Simulation summary

According to DFT (r2SCAN), Li3Rh2Zn [Fddd] has an atomic volume of 13.3 A^3/atom.
At the r2SCAN with spin–orbit coupling level, Cs2HgSn3S8 [P2_12_12_1] shows a valence-band spin splitting Δ_v of 0.00 meV and a magnitude of the conduction-band spin splitting of 0.00 meV.
At the r2SCAN+rVV10 level, recoil-free γ-ray resonance absorption by antimony-121 in ordered Ba0.5Sr0.5Sb2 [Pm] shows a ⟨δ⟩ relative to InSb of -1.07 mm/s.
At the DFT (r2SCAN) level, Zr2Al [I4/mcm] shows a volume-normalised absorption cross-section of a small spherical particle in water over 400–700 nm of 18 μm²/μm³ and a volume-normalised absorption cross-section of a small spherical particle in water over 700–1350 nm of 6.6 μm²/μm³.
At the DFT (r2SCAN) level, Hf3TiC2Se2 [P3m1] shows an average Bader charge of Hf of 1.82 e, an average Bader charge of Ti of 1.58 e, an average Bader charge of C of -2.23 e and an average Bader charge of Se of -1.29 e.
According to DFT (r2SCAN), ScMgAg [Pnma] has a CIE L* of 82, an a* value of 1, a CIELAB b* of 10 and a C* of 10.
At the DFT (r2SCAN) level, Ba2Sr3Au4 [P2_1/c] shows an Au–Au nearest-neighbor distance of 2.97 Å, a nearest-neighbour bond length d(Sr–Au) of 3.20 Å and a nearest-neighbour bond length d(Ba–Au) of 3.43 Å.
According to DFT (r2SCAN), SrPdBN [P4/nmm] has a volume-normalised absorption cross-section of a small spherical particle in water over 400–700 nm of 15 μm²/μm³ and a volume-normalised absorption cross-section of a small spherical particle in water over 700–1350 nm of 7.7 μm²/μm³.
At the DFT (r2SCAN) level, ScFe6In6 [Immm] shows an occupation n_5p per In atom of 2.4 and an E_F-referenced center of mass of the occupied In 5p partial DOS of -3.22 eV.
According to DFT (r2SCAN), CaCu3Ge4O12 [Im-3] has an atomic volume of 9.4 A^3/atom.
At the DFT (r2SCAN) level, Sc4CTe2Se [P2/m] shows a stiffness matrix element C46 of 8.0 GPa.
At the DFT (r2SCAN) level, Co2Ni4Zn [C2/m] shows an electronic DOS at the Fermi energy of 0.81 per eV per atom.
At the DFT (r2SCAN) level, SrBiO2F [P2_1/m] shows an average Bader charge of Sr of 1.67 e, an average Bader charge of Bi of 1.80 e, an average Bader charge of O of -1.30 e and an average Bader charge of F of -0.88 e.
At the DFT (r2SCAN) level, HfTi2Pd4Sb4 [I-42m] shows an average Bader charge of Hf of 1.75 e, an average Bader charge of Ti of 1.49 e, an average Bader charge of Pd of -1.03 e and an average Bader charge of Sb of -0.16 e.
At the r2SCAN+rVV10 level, Y3SnTe2 [Immm] shows a formation enthalpy of -1.43 eV per atom.
At the DFT (r2SCAN) level, NiPtGe2 [Pmc2_1] shows a nearest-neighbour bond length d(Ni–Ge) of 2.38 Å and a nearest-neighbour bond length d(Pt–Ge) of 2.44 Å.
At the DFT (r2SCAN) level, CaAu2InAl [P4/nmm] shows a formation enthalpy of -0.65 eV per atom.
At the r2SCAN+rVV10 level, Ge5SbTe7 [Cm] shows a nearest-neighbour bond length d(Ge–Te) of 2.76 Å and a nearest-neighbour bond length d(Sb–Te) of 2.89 Å.
At the GW (G0W0 from r2SCAN) level, CaSeO3 [P2_1/c] shows a calculated minimum vertical gap between the valence and conduction bands of 7.36 eV, a QP renormalization factor Z_VBM of 0.79, a quasiparticle weight at the conduction band minimum of 0.83, a calculated electronic band gap E_g with SOC included of 7.08 eV and a calculated min. direct gap (incl. SOC) of 7.35 eV.
At the r2SCAN+rVV10 level, Cs2SnI2Br4 [I4/mmm] shows a ΔE_hull of 8 meV per atom, a cohesive energy of 2.86 eV per atom, a crystal density of 4.67 g/cm^3 and a heat of formation with spin-orbit effects included of -1.320 eV per atom.
According to DFT (r2SCAN), V6PtSi [Pm-3] has an average Bader charge of V of 0.64 e, an average Bader charge of Pt of -2.35 e and an average Bader charge of Si of -1.46 e.
According to r2SCAN+U, LiCr(PO4)F [P-1] has a ΔE_hull of 0.0 meV per atom and a crystal density of 3.40 g/cm^3.
According to DFT (r2SCAN), NaBaNiH3 [P6_3/mmc] has a principal EFG component V_zz at the H site of 0.91 ×10²¹ V/m², an EFG asymmetry (H) of 0.08, a magnitude of the H quadrupole coupling constant of 0.063 MHz and a highest H NQR frequency of 0.049 MHz.
According to r2SCAN+U, piemontite (Ca2MnAl2Si3O12(OH)) has a B/G ratio of 2.12, a longitudinal wave speed c_L of 7.74 km s⁻¹, a transverse elastic wave velocity v_t of 4.16 km s⁻¹, a mean sound velocity v_m of 4.65 km s⁻¹, a T_Debye of 633 K and a κ_ph,min of 1.9 W/(m K).
At the DFT (r2SCAN) level, Pd5Pt3 [R-3m] shows a bulk modulus of elasticity of 203 GPa.
According to r2SCAN+rVV10, BaUHfS6 [P-31c] has a principal EFG component V_zz at the Ba site of -1.17 ×10²¹ V/m², an EFG asymmetry (Ba) of 0.00, a magnitude of the Ba quadrupole coupling constant of 6.67 MHz, a highest Ba NQR frequency of 3.34 MHz, a principal EFG component V_zz at the U site of -9.01 ×10²¹ V/m² and an EFG asymmetry (U) of 0.00.
At the hybrid DFT (HSE06) level, Ba4SiP4 [P4_2/nmc] shows a calculated E_gap of 1.00 eV.
According to r2SCAN+U, MnSn2TeO8 [Cmmm] has a magnetic moment of 0.00 μ_B/atom.
According to DFT (r2SCAN), SrRu2C2 [Fddd] has a formation enthalpy of -0.07 eV per atom.
According to DFT (r2SCAN), K3TmSi2O7 [P6_3/mcm] (remark: 4f levels left out) has a ΔE_hull of 0.0 meV per atom and a crystal density of 3.84 g/cm^3.
At the r2SCAN shifted to the HSE06 gap level, V4O5(AsO4)2 [P1] shows a direct absorption onset at α = 1 μm⁻¹ of 2.83 eV, a calculated blueshift of the absorption onset from the bandgap of 0.02 eV, a direct absorption onset at α = 10 μm⁻¹ of 3.08 eV, a direct-transition absorption coefficient α(589 nm) of 0.00 per μm and an ideal solar cell efficiency for a 0.5 μm thick absorber with direct absorption only of 6.6 %.
At the DFT (r2SCAN) level, VPd2Au2 [I4/mmm] shows an average Bader charge of V of 1.09 e, an average Bader charge of Pd of -0.47 e and an average Bader charge of Au of -0.07 e.